First-principles data

We ran r²SCAN+rVV10//PBE0-D3(BJ) on the gas-phase reaction Al(N(CH3)2)Cl2 → Al(CH3NCH2)Cl2 + H (remark: not checked against measurements) and found that its ΔH$_{rxn}$ at 298 K is 364.5 kJ mol⁻¹. We ran RPBE//PBE0-D3(BJ) on the gas-phase reaction SiBrCl3 → SiCl3 + Br and found that its ΔH$_{rxn}$ at 298 K is 332.4 kJ mol⁻¹. When the gas-phase reaction CH3CHCCCH2 → CH3CCCCH + H2 is calculated with r²SCAN-D4//PBE0-D3(BJ) (remark: not checked against measurements), the ΔH$_{rxn}$ at 298 K is 147.4 kJ mol⁻¹. When the gas-phase reaction CHCCHCCCHCHO → CHCCHCCCH + HCO is calculated with CCSD(T)//PBE0-D3(BJ) (remark: not checked against measurements), the ΔH$_{rxn}$ at 298 K is 333.7 kJ mol⁻¹. We ran ωB97M-V//PBE0-D3(BJ) in PySCF on the gas-phase reaction SiCl3F → SiCl2F + Cl and found that its ΔH$_{rxn}$ at 298 K is 475.7 kJ mol⁻¹. We ran r²SCAN+rVV10//PBE0-D3(BJ) on the gas-phase reaction Ir(MeCp)(cod) → Ir(MeCp) + cod (cod: 1,5-cyclooctadiene) (remark: not checked against measurements) and found that its ΔH$_{rxn}$ at 298 K is 499.4 kJ mol⁻¹. We ran PBE0-D3(BJ)//ωB97X-D3(BJ) on the gas-phase ligand exchange Ir(acac)(cod) + AlH3 → IrH(cod) + AlH2(acac) (acac: acetylacetonate, cod: 1,5-cyclooctadiene) (remark: not checked against measurements) and found that its heat of reaction ΔH at 298 K is -66.4 kJ mol⁻¹. When the gas-phase reaction BCl3 + H2S → BCl2(SH) + HCl is calculated with r²SCAN-D4//PBE0-D3(BJ) (remark: not checked against measurements), the heat of reaction at 298 K (ΔH, negative if exothermic) is 5.9 kJ mol⁻¹. We ran ωB97M-V//PBE0-D3(BJ) on the gas-phase reaction RuF3 + H2 → RuHF2 + HF (remark: not checked against measurements) and found that its heat of reaction at 298 K (ΔH, negative if exothermic) is -49.4 kJ mol⁻¹, its Gibbs free energy of reaction at 298 K and 1 bar is -54 kJ mol⁻¹, its Gibbs free energy of reaction at 500 K and 1 bar is -58 kJ mol⁻¹ and its Gibbs free energy of reaction at 700 K and 1 bar is -60 kJ mol⁻¹. We ran PBE0-D3(BJ)//ωB97X-D3(BJ) on the gas-phase reaction HCl + Si(OSiH3)3 → H + SiCl(OSiH3)3 (second reactant: a molecular model of an E′ centre, which is a threefold Si with an unpaired electron; surface modeled: silica) (remark: not checked against measurements) and found that its heat of reaction ΔH at 298 K is -67.6 kJ mol⁻¹. We ran r²SCAN-D4//PBE0-D3(BJ) on the gas-phase reaction NiI2 + SiH4 → NiHI + SiH3I (remark: not checked against measurements) and found that its heat of reaction at 298 K (ΔH, negative if exothermic) is 104.5 kJ mol⁻¹. We ran RPBE//PBE0-D3(BJ) on the gas-phase reaction Al(Me-amd)I2 → AlI2 + Me-amd (Me-amd: N,N'-dimethylacetamidinate) (remark: not checked against measurements) and found that its ΔH$_{rxn}$ at 298 K is 412.1 kJ mol⁻¹. When the homogeneous gas-phase protolytic reaction between TaI$_5$ and HCOOH producing Ta(HCOO)I$_4$ and HI is calculated with ωB97M-V//ωB97X-D3(BJ) (remark: this method missed its lab check on transition metals' reaction enthalpies), the heat of reaction ΔH at 298 K is -33.3 kJ mol⁻¹, the Δ$_r$G(100 °C, 1 bar) is -25.5 kJ mol⁻¹, the Δ$_r$G(200 °C, 1 bar) is -23.8 kJ mol⁻¹, the Δ$_r$G(300 °C, 1 bar) is -22.3 kJ mol⁻¹ and the Δ$_r$G(400 °C, 1 bar) is -20.9 kJ mol⁻¹. When the gas-phase reaction SnMe(NMe2)3 + NH3 → Sn(NH2)(NMe2)3 + CH4 is calculated with CCSD(T)//PBE0-D3(BJ) (remark: not checked against measurements), the heat of reaction at 298 K (ΔH, negative if exothermic) is -20.4 kJ mol⁻¹. We ran ωB97M-V//PBE0-D3(BJ) on the gas-phase reaction Co(hfac)2 + H2O → Co(OH)(hfac) + Hhfac (hfac: hexafluoroacetylacetonato) (remark: not checked against measurements) and found that its heat of reaction at 298 K (ΔH, negative if exothermic) is 136.2 kJ mol⁻¹, its Gibbs free energy of reaction at 298 K and 1 bar is 116 kJ mol⁻¹, its Gibbs free energy of reaction at 500 K and 1 bar is 100 kJ mol⁻¹ and its Gibbs free energy of reaction at 700 K and 1 bar is 85 kJ mol⁻¹. We ran ωB97M-V//PBE0-D3(BJ) on the gas-phase reaction Al(NiPr2)3 → Al(NHiPr)(NiPr2)2 + propene (remark: not checked against measurements) and found that its heat of reaction at 298 K (ΔH, negative if exothermic) is 38.5 kJ mol⁻¹, its Gibbs free energy of reaction at 298 K and 1 bar is -26 kJ mol⁻¹, its Gibbs free energy of reaction at 500 K and 1 bar is -68 kJ mol⁻¹ and its Gibbs free energy of reaction at 700 K and 1 bar is -109 kJ mol⁻¹. We ran CCSD(T)//PBE0-D3(BJ) on the gas-phase reaction InH2(OSiMe3) → InH + SiMe3(OH) (remark: not checked against measurements) and found that its heat of reaction at 298 K (ΔH, negative if exothermic) is 50.0 kJ mol⁻¹. We ran CCSD(T)//ωB97X-D3(BJ) on the exchange reaction ZrCl$_4$(g) + AlI$_3$(g) → ZrCl$_3$I(g) + AlClI$_2$(g) (remark: not checked against measurements) and found that its heat of reaction ΔH at 298 K is 1.1 kJ mol⁻¹. When the gas-phase reaction Si(NMe2)4 → SiH(NMe2)3 + MeN=CH2 is calculated with CCSD(T)//PBE0-D3(BJ) (remark: not checked against measurements), the heat of reaction at 298 K (ΔH, negative if exothermic) is 161.2 kJ mol⁻¹. We ran PW6B95-D3(BJ)//ωB97X-D3(BJ) on the abstraction WCl$_6$(g) + CH$_3$(g) → WCl$_5$(g) + CH$_3$Cl(g) (remark: the same calculation in ωB97M-V missed its lab check on transition metals' reaction enthalpies; strong spin-orbit coupling is left out) and found that its heat of reaction ΔH at 298 K is -134.1 kJ mol⁻¹. We ran PBE0-D3(BJ) on the gas-phase reaction PH2(NH2) → PH + NH3 (remark: not checked against measurements) and found that its heat of reaction at 298 K (ΔH, negative if exothermic) is 191.7 kJ mol⁻¹ and its reaction entropy ΔS$_r$ (298 K, 1 bar) is 129 J/(mol K). When the exchange reaction RhCl(CO)$_2$(g) + Al(CH$_3$)$_3$(g) → Rh(CH$_3$)(CO)$_2$(g) + Al(CH$_3$)$_2$Cl(g) is calculated with ωB97M-V//ωB97X-D3(BJ) (remark: not checked against measurements), the heat of reaction ΔH at 298 K is -34.1 kJ mol⁻¹, the Δ$_r$G(100 °C, 1 bar) is -37.9 kJ mol⁻¹, the Δ$_r$G(200 °C, 1 bar) is -38.9 kJ mol⁻¹, the Δ$_r$G(300 °C, 1 bar) is -40.0 kJ mol⁻¹ and the Δ$_r$G(400 °C, 1 bar) is -41.1 kJ mol⁻¹. We ran r²SCAN-D4//ωB97X-D3(BJ) on the homogeneous gas-phase protolytic reaction between SiCl(CH$_3$)$_3$ and N$_2$H$_4$ producing Si(CH$_3$)$_3$(NHNH$_2$) and HCl and found that its heat of reaction ΔH at 298 K is 55.4 kJ mol⁻¹. We ran PW6B95-D3(BJ)//ωB97X-D3(BJ) on the gas-phase ligand exchange Rh(C2H4)2(acac) + AlH3 → RhH(C2H4)2 + AlH2(acac) (acac: acetylacetonate) (remark: not checked against measurements) and found that its heat of reaction ΔH at 298 K is -129.4 kJ mol⁻¹. We ran ωB97M-V//ωB97X-D3(BJ) on the vapor-phase oxidative addition (OA) step Ru(CO)$_4$ + SiH$_2$Cl$_2$ → RuH(SiHCl$_2$)(CO)$_4$ (remark: this method missed its lab check on transition metals' reaction enthalpies) and found that its heat of reaction ΔH at 298 K is -170.2 kJ mol⁻¹, its Δ$_r$G(100 °C, 1 bar) is -103.4 kJ mol⁻¹, its Δ$_r$G(200 °C, 1 bar) is -85.0 kJ mol⁻¹, its Δ$_r$G(300 °C, 1 bar) is -66.7 kJ mol⁻¹ and its Δ$_r$G(400 °C, 1 bar) is -48.5 kJ mol⁻¹. When the exchange reaction MoF$_6$(g) + BH$_3$(g) → MoHF$_5$(g) + BH$_2$F(g) is calculated with ωB97M-V//ωB97X-D3(BJ) (remark: not checked against measurements), the heat of reaction ΔH at 298 K is -37.9 kJ mol⁻¹, the Δ$_r$G(100 °C, 1 bar) is -51.6 kJ mol⁻¹, the Δ$_r$G(200 °C, 1 bar) is -54.9 kJ mol⁻¹, the Δ$_r$G(300 °C, 1 bar) is -58.2 kJ mol⁻¹ and the Δ$_r$G(400 °C, 1 bar) is -61.3 kJ mol⁻¹. We ran r²SCAN-D4//PBE0-D3(BJ) on the gas-phase reaction SiI3OH → SiI2OH + I (remark: not checked against measurements) and found that its ΔH$_{rxn}$ at 298 K is 271.5 kJ mol⁻¹. When the gas-phase ligand exchange Al(CH3)2Cl + Al(CH3)2Cl → Al(CH3)Cl2 + Al(CH3)3 is calculated with CCSD(T)//ωB97X-D3(BJ) (remark: not checked against measurements), the heat of reaction ΔH at 298 K is 16.3 kJ mol⁻¹. When the gas-phase reaction CH2CHCHCHCCH → CH2CHCHCCCH + H is calculated with ωB97M-V//PBE0-D3(BJ) (remark: not checked against measurements), the ΔH$_{rxn}$ at 298 K is 425.0 kJ mol⁻¹. When the gas-phase reaction MoF5 + NH3 → MoF4(NH2) + HF is calculated with PBE0-D3(BJ) (remark: not checked against measurements), the heat of reaction at 298 K (ΔH, negative if exothermic) is -25.1 kJ mol⁻¹ and the reaction entropy ΔS$_r$ (298 K, 1 bar) is -19 J/(mol K). We ran PW6B95-D3(BJ)//ωB97X-D3(BJ) on the gas-phase addition Mo((CH3)3CN)2(N(CH3)2)2 + H2 → MoH((CH3)3CNH)((CH3)3CN)(N(CH3)2)2 (remark: not checked against measurements) and found that its heat of reaction ΔH at 298 K is 29.8 kJ mol⁻¹. When the gas-phase reaction NH3 + SiF(OSiH3)3 → HF + Si(NH2)(OSiH3)3 (second reactant: a molecular model of a fluoride; surface modeled: silica) is calculated with CCSD(T)//ωB97X-D3(BJ) (remark: not checked against measurements), the heat of reaction ΔH at 298 K is 83.7 kJ mol⁻¹.